r2SCAN run on Na2Ca3Ta2O9 [R32] finished: band gap E_g neglecting spin-orbit coupling (r2SCAN) = 4.24 eV
r2SCAN run on orthorhombic Fe2La3Ge7 [Cmmm, #65] finished: mean atoms-in-molecules (AIM) charge on La = 1.46 e, mean atoms-in-molecules (AIM) charge on Fe = -0.05 e, mean atoms-in-molecules (AIM) charge on Ge = -0.61 e
r2SCAN run on rhombohedral InZnAu4Cu2 [R-3m, #166] finished: occupation n_5s per In atom = 1.3, centroid of the occupied In 5s PDOS (E_F = 0) = -6.59 eV, occupation n_5p per In atom = 2.7, centroid of the occupied In 5p PDOS (E_F = 0) = -4.09 eV
r2SCAN+rVV10 run on hexagonal Co2SbTe2 [P6_3/mmc, #194] finished: electronic density of states N(E_F) with SO coupling = 0.51 per eV per atom
r2SCAN run on triclinic Ga3Mg8 [P-1, #2] finished: Ga-4s N(E_F) per eV per Ga atom = 0.041, Ga-4p N(E_F) per eV per Ga atom = 0.42
r2SCAN run on CaCu2Zn2 [I4/mmm] finished: bare plasma frequency ω_pl = 6.70 eV, √⟨v_F²⟩ = 8.67 ×10⁵ m/s, ρλ = 10.2 ×10⁻¹⁶ Ω m², lowest plasma frequency ω_p = 5.76 eV, Drude plasma energy (maximum over directions) = 7.12 eV, figure of merit ρλ along the optimal transport axis = 9.09 ×10⁻¹⁶ Ω m²
r2SCAN+U shifted to the HSE06 gap run on Tl4MoF7 [C2/m] finished: n(0) = 1.91, optical dielectric constant = 3.66, real refractive index (589 nm) = 1.99, double refraction at long wavelengths = 0.086, 589 nm birefringence = 0.115, Abbe number = 15
r2SCAN+U run on cubic Ni4Cu3BiO12 [Im-3, #204] finished: modulus of elasticity in shear = 90.9 GPa, tensile modulus = 237 GPa, Poisson's coefficient ν = 0.30, mass density = 7.25 g/cm^3, inverse volume compressibility = 201 GPa, universal anisotropy index A^U = 0.00
r2SCAN run on monoclinic Ga2Bi5O12 [C2/m, #12] finished: V/N = 13.5 Å³/atom
r2SCAN run on tetragonal CrMo3W4 [P4/mmm, #123] finished: electronic density of states N(E_F) with SO coupling = 0.49 per eV per atom
r2SCAN run on tetragonal Al3AuFe2 [P4/mmm, #123] finished: density of states at the Fermi level = 0.47 per eV per atom
r2SCAN run on tetragonal GaPt2MgSr [I-4m2, #119] finished: bulk modulus = 90 GPa
r2SCAN+rVV10 run on monoclinic NaGaN4H8 [P2_1/c, #14] finished: mean atoms-in-molecules (AIM) charge on Na = 0.86 e, mean atoms-in-molecules (AIM) charge on Ga = 1.70 e, mean atoms-in-molecules (AIM) charge on N = -1.34 e, mean atoms-in-molecules (AIM) charge on H = 0.35 e
r2SCAN run on tetragonal MnK3H5 [I4/mcm, #140] finished: conduction-band effective mass parallel to the ab plane = 4.7 m₀, m_e* along c = 3.7 m₀
r2SCAN run on orthorhombic CuPd6Co2 [Fmmm, #69] finished: magnitude of C_Q(Cu) = 5.91 MHz, highest ν_NQR(Cu) = 3.21 MHz
r2SCAN+rVV10 run on monoclinic SnK2AsH [P2_1/m, #11], 119Sn Mössbauer effect finished: Sn isomer shift δ (vs. CaSnO3 or SnO2) = 2.17 mm/s, quadrupole splitting (QS) at the Sn site = 1.53 mm/s, principal EFG component V_zz at the Sn site = -18.3 ×10²¹ V/m², Sn quadrupolar asymmetry parameter η_Q = 0.18